MgRhSb (110) (No. 216), 13.1 Å thick film by r²SCAN -> density of electronic states g(E) within roughly 0.2 eV on either side of the Fermi level 0.563 states/eV per atom
Sr3PdP4 (Immm), Ca substituting for Sr (8-fold site), 1 in 12 by r2SCAN+SOC -> substitution energy E<sub>sub</sub> 0.2 eV